## amorphous In-Ga-Zn oxide (In:Ga:Zn = 4:1:1), In atom (bonded to 6 O; to 5 O without the defect; 3.29 Å from the defect) at an O vacancy (charge +2; the missing O was bonded to 2 In and 1 Zn; nearest metals Zn at 1.9 Å, In at 1.9 Å, In at 2.3 Å, In at 3.1 Å and In at 3.2 Å)
DFT-r2SCAN results
remark: not checked against measurements; a learned potential made the glass; without the cell's charged background, about 0.2 eV higher per unit of positive charge; with the core hole its sign may differ
ΔEB(In 1s, initial state) with respect to the pristine-film In average: 0.50 eV
In 1s BE shift (initial state only, same atom, defective minus pristine): 0.05 eV

## a-InGaZnO (In:Ga:Zn = 3:1:1), In atom (bonded to 4 O; 2.95 Å from the defect) at interstitial H (charge -1; as H on metal; nearest metals In at 1.9 Å, In at 2.2 Å, Ga at 2.8 Å, Zn at 2.9 Å and In at 2.9 Å)
DFT-r2SCAN results
remark: not checked against measurements; a learned potential made the glass; usually not the lowest form at this charge; without the cell's charged background, about 0.2 eV higher per unit of positive charge; with the core hole its sign may differ
ΔEB(In 1s, initial state) with respect to the pristine-film In average: 0.16 eV
In 1s BE shift (initial state only, same atom, defective minus pristine): -0.05 eV